Crystal  Space group  Theory  Remark  Result
Cd3ZnTe4  P-43m  r²SCAN and r²SCAN+rVV10  signs depend on the cell's orientation  ions' part of the Pockels coefficient (r41) -0.60 pm/V
Cu4ZrSe4  I-42m  r²SCAN  signs depend on the cell's orientation  ions' part of the Pockels coefficient (r63) -0.76 pm/V; ions' part of the Pockels coefficient (r41) -0.95 pm/V
trigonal KLiSO4  -  r²SCAN  signs depend on the cell's orientation  ions' part of the Pockels coefficient (r33) -0.75 pm/V; ions' part of the Pockels coefficient (r51) 0.19 pm/V; ions' part of the Pockels coefficient (r13) 0.15 pm/V; ions' part of the Pockels coefficient (r11) -0.08 pm/V
LaY7O12  I212121  r²SCAN  signs depend on the cell's orientation  ions' part of the Pockels coefficient (r52) -0.21 pm/V; ions' part of the Pockels coefficient (r63) -0.14 pm/V; ions' part of the Pockels coefficient (r41) -0.08 pm/V
Mg2TaN3  Cmc2_1  r²SCAN  signs depend on the cell's orientation  ions' part of the Pockels coefficient (r33) 0.15 pm/V; ions' part of the Pockels coefficient (r42) 0.35 pm/V; ions' part of the Pockels coefficient (r23) 0.14 pm/V; ions' part of the Pockels coefficient (r51) -0.12 pm/V; ions' part of the Pockels coefficient (r13) -0.21 pm/V
WMoSe4  P-6m2  r²SCAN and r²SCAN+rVV10  signs depend on the cell's orientation  ions' part of the Pockels coefficient (r22) -0.02 pm/V
ZnInAlS4  I-4  r²SCAN  signs depend on the cell's orientation  ions' part of the Pockels coefficient (r41) -0.94 pm/V; ions' part of the Pockels coefficient (r63) -0.48 pm/V; ions' part of the Pockels coefficient (r51) 0.03 pm/V; ions' part of the Pockels coefficient (r13) 0.07 pm/V
Cd3BeS4  P-43m  r²SCAN  signs depend on the cell's orientation  ions' part of the Pockels coefficient (r41) -0.88 pm/V